Simulation summary

Within r²SCAN, SnZnIrCa (C2/m) is found to have a 400–700 nm absorption cross section per volume of a sphere in water in the small-particle limit of 22 μm²/μm³ and a 700–1350 nm absorption cross section per volume of a sphere in water in the small-particle limit of 5.8 μm²/μm³.
LaAu4Sn12 (Im-3) was studied in r²SCAN, where its 400–700 nm absorption cross section per volume of a sphere in water in the small-particle limit equals 9.8 μm²/μm³ and its 700–1350 nm absorption cross section per volume of a sphere in water in the small-particle limit equals 2.3 μm²/μm³.
Within r²SCAN, RhNiCa2Ge4 (Amm2) is found to have a 400–700 nm absorption cross section per volume of a sphere in water in the small-particle limit of 18 μm²/μm³ and a 700–1350 nm absorption cross section per volume of a sphere in water in the small-particle limit of 8.1 μm²/μm³.
Within r²SCAN, AlAgLaCa (F-43m) is found to have a 400–700 nm absorption cross section per volume of a sphere in water in the small-particle limit of 26 μm²/μm³ and a 700–1350 nm absorption cross section per volume of a sphere in water in the small-particle limit of 7.4 μm²/μm³.
Sn4In3Mg2 (C2/m) was studied in r²SCAN, where its 400–700 nm absorption cross section per volume of a sphere in water in the small-particle limit equals 7.6 μm²/μm³ and its 700–1350 nm absorption cross section per volume of a sphere in water in the small-particle limit equals 2.3 μm²/μm³.
In2AgSc (P4/mmm) was studied in r²SCAN, where its 400–700 nm absorption cross section per volume of a sphere in water in the small-particle limit equals 16 μm²/μm³ and its 700–1350 nm absorption cross section per volume of a sphere in water in the small-particle limit equals 6.4 μm²/μm³.
Within r²SCAN, Ta6RuRh5 (Immm) is found to have a 400–700 nm absorption cross section per volume of a sphere in water in the small-particle limit of 10 μm²/μm³ and a 700–1350 nm absorption cross section per volume of a sphere in water in the small-particle limit of 6.4 μm²/μm³.
NbTe3 (Cmcm) was studied in r2SCAN+rVV10, where its 400–700 nm absorption cross section per volume of a sphere in water in the small-particle limit equals 10 μm²/μm³ and its 700–1350 nm absorption cross section per volume of a sphere in water in the small-particle limit equals 5.3 μm²/μm³.
La2Zn5In3 (Ibam) was studied in r²SCAN, where its 400–700 nm absorption cross section per volume of a sphere in water in the small-particle limit equals 14 μm²/μm³ and its 700–1350 nm absorption cross section per volume of a sphere in water in the small-particle limit equals 5.8 μm²/μm³.
Within r²SCAN, PdRh3Zr4 (Pm) is found to have a 400–700 nm absorption cross section per volume of a sphere in water in the small-particle limit of 12 μm²/μm³ and a 700–1350 nm absorption cross section per volume of a sphere in water in the small-particle limit of 5.1 μm²/μm³.
Within r²SCAN, NiMg3Sr (Pm-3m) is found to have a 400–700 nm absorption cross section per volume of a sphere in water in the small-particle limit of 17 μm²/μm³ and a 700–1350 nm absorption cross section per volume of a sphere in water in the small-particle limit of 8.5 μm²/μm³.
TiYAs (P4/nmm) was studied in r²SCAN, where its 400–700 nm absorption cross section per volume of a sphere in water in the small-particle limit equals 16 μm²/μm³ and its 700–1350 nm absorption cross section per volume of a sphere in water in the small-particle limit equals 7.0 μm²/μm³.
SrCa2Cu6 (P6/mmm) was studied in r²SCAN, where its 400–700 nm absorption cross section per volume of a sphere in water in the small-particle limit equals 24 μm²/μm³ and its 700–1350 nm absorption cross section per volume of a sphere in water in the small-particle limit equals 9.0 μm²/μm³.
Within r²SCAN, ZnPd5Sc4 (P4/mmm) is found to have a 400–700 nm absorption cross section per volume of a sphere in water in the small-particle limit of 29 μm²/μm³ and a 700–1350 nm absorption cross section per volume of a sphere in water in the small-particle limit of 6.6 μm²/μm³.
Sr2Pt3Al4Si (P-4m2) was studied in r²SCAN, where its 400–700 nm absorption cross section per volume of a sphere in water in the small-particle limit equals 26 μm²/μm³ and its 700–1350 nm absorption cross section per volume of a sphere in water in the small-particle limit equals 4.8 μm²/μm³.
YScPt4Si2 (Amm2) was studied in r²SCAN, where its 400–700 nm absorption cross section per volume of a sphere in water in the small-particle limit equals 11 μm²/μm³ and its 700–1350 nm absorption cross section per volume of a sphere in water in the small-particle limit equals 5.2 μm²/μm³.
Sn2Pd4CaSr (P-6m2) was studied in r²SCAN, where its 400–700 nm absorption cross section per volume of a sphere in water in the small-particle limit equals 33 μm²/μm³ and its 700–1350 nm absorption cross section per volume of a sphere in water in the small-particle limit equals 7.8 μm²/μm³.
Within r²SCAN, V4W5Mo4 (C2/m) is found to have a 400–700 nm absorption cross section per volume of a sphere in water in the small-particle limit of 10 μm²/μm³ and a 700–1350 nm absorption cross section per volume of a sphere in water in the small-particle limit of 4.0 μm²/μm³.
Mg6Ga2N (Fm-3m) was studied in r²SCAN, where its 400–700 nm absorption cross section per volume of a sphere in water in the small-particle limit equals 15 μm²/μm³ and its 700–1350 nm absorption cross section per volume of a sphere in water in the small-particle limit equals 6.1 μm²/μm³.
ZrNiBC (P4/nmm) was studied in r²SCAN, where its 400–700 nm absorption cross section per volume of a sphere in water in the small-particle limit equals 17 μm²/μm³ and its 700–1350 nm absorption cross section per volume of a sphere in water in the small-particle limit equals 6.3 μm²/μm³.
InAuMg6 (P4/mmm) was studied in r²SCAN, where its 400–700 nm absorption cross section per volume of a sphere in water in the small-particle limit equals 8.8 μm²/μm³ and its 700–1350 nm absorption cross section per volume of a sphere in water in the small-particle limit equals 2.3 μm²/μm³.
SnIn4Ca (Cmcm) was studied in r²SCAN, where its 400–700 nm absorption cross section per volume of a sphere in water in the small-particle limit equals 8.6 μm²/μm³ and its 700–1350 nm absorption cross section per volume of a sphere in water in the small-particle limit equals 1.5 μm²/μm³.
Within r²SCAN, Ga9In2Zn (P4/mmm) is found to have a 400–700 nm absorption cross section per volume of a sphere in water in the small-particle limit of 4.0 μm²/μm³ and a 700–1350 nm absorption cross section per volume of a sphere in water in the small-particle limit of 1.0 μm²/μm³.
GaNbTiN (P-6m2) was studied in r²SCAN, where its 400–700 nm absorption cross section per volume of a sphere in water in the small-particle limit equals 13 μm²/μm³ and its 700–1350 nm absorption cross section per volume of a sphere in water in the small-particle limit equals 5.9 μm²/μm³.